[BLYP] Cu5Fe (Cmmm) (remark: doubtful: it includes the strain energy of another functional's geometry): formation energy = 0.2 eV per atom
[DFT (r2SCAN)] LuInOSe2 (P4/nmm): formation energy = -2.0 eV per atom
[DFT-PBEsol] As4BGa2In (R3m, rhombohedral): formation energy = 0.0 eV per atom
[hybrid DFT (HSE06)] Co7Pd2Y3 (R-3m, rhombohedral) (remark: doubtful): formation energy = -0.3 eV per atom
[RPA@r2SCAN] Ag3In2 (P-3m1, trigonal) (remark: doubtful: it includes the strain energy of another functional's geometry): formation energy = 0.0 eV per atom
[DFT (r2SCAN)] Ag6Au3BiSn2 (P3m1, trigonal): formation energy = 0.1 eV per atom
[DFT (LDA)] Be3Cd3S2Se4 (P3m1, trigonal) (remark: doubtful: it includes the strain energy of another functional's geometry): formation energy = -0.6 eV per atom
[DFT-PBEsol] AuF4Pt (C2/m, monoclinic): formation energy = -0.8 eV per atom
[vdW-DF2] C16H22Br6F2Sb2Sn (P-1, triclinic): formation energy = -0.3 eV per atom
[HSE06+D3(BJ)] C7H6N4O (P-1, triclinic) (remark: doubtful: it includes the strain energy of another functional's geometry): formation energy = 0.1 eV per atom
[DFT (LDA)] AlGaMgSe3Te (P1, triclinic) (remark: doubtful: it includes the strain energy of another functional's geometry): formation energy = -0.7 eV per atom
[DFT (LDA)] AsLiO2 (P21/m, monoclinic) (remark: doubtful: it relaxed to a cell whose proportions differ from the given one's by over 8%): formation energy = -1.7 eV per atom
[optB88-vdW] InSb4Te7 (P-3m1) (remark: doubtful: it includes the strain energy of another functional's geometry): formation energy = -0.1 eV per atom
[DFT-PBEsol] Al4Ge2PdSc2 (I4/mmm, tetragonal): formation energy = -0.6 eV per atom
[SOGGA] ordered ZrSe0.5S0.5 (P-3m1, trigonal) (remark: doubtful: it includes the strain energy of another functional's geometry): formation energy = -1.6 eV per atom
[DFT-PBEsol] ordered ScTiP0.5Sb0.5 (I4mm, tetragonal): formation energy = -0.9 eV per atom
[hybrid DFT (HSE06)] Cd2Pb3S5 (R-3m, rhombohedral): formation energy = -0.6 eV per atom
[hybrid DFT (HSE06)] Li3WO3H3 (R3): formation energy = -1.3 eV per atom
[PET-OMAD-S (machine-learned potential)] Au4Ga3Sb3 (P3m1, trigonal): formation energy = -0.1 eV per atom
[hybrid DFT (HSE06)] Ag3Cu4Ru (P2/m, monoclinic) (remark: doubtful: it includes the strain energy of another functional's geometry): formation energy = 0.3 eV per atom
[SOGGA] Pb2SnTe4Zn (P4/mmm, tetragonal): formation energy = -0.2 eV per atom
[DFT (r2SCAN)] ordered KCd0.5Zn0.5F3 (Fm-3m, cubic): formation energy = -2.8 eV per atom
[DFT-PBEsol] Ba3Fe2MgO9 (P-3m1, trigonal): formation energy = -2.1 eV per atom
[PET-OMat-S (machine-learned potential)] Ga2Ni9Zn (P4/mmm, tetragonal): formation energy = -0.2 eV per atom